First-principles data

According to r2SCAN, the (001) surface of CuAuSn (space group I4/mmm) (19.2 Å film) (remark: doubtful) has a near-Fermi-level density of states (DOS, window half-width ≈ 0.2 eV) of 0.332 states/eV per atom. At the PBE level, the (110) surface of SnSb (space group P4/mmm) (8.7 Å film) (remark: doubtful) shows a near-Fermi-level density of states (DOS, window half-width ≈ 0.2 eV) of 0.587 states/eV per atom.